First-principles data

## YP5 [P21/m]
HSE06 hybrid DFT results
calculated smallest direct band-gap energy E_g,dir: 1.35 eV
calculated E_g^SOC: 0.68 eV

## GaO₄V [P2/c, No. 13]
HSE06 hybrid DFT results
calculated smallest direct band-gap energy E_g,dir: 2.82 eV